Calculated properties

As$_3$CsF$_{10}$ [P2$_1$/m, #11] | r2SCAN meta-GGA | total magnetic moment per atom: 0.0 Bohr magnetons per atom
BeN$_2$Ti [Pnma, #62] | r²SCANh | atomic volume: 9 Å3/atom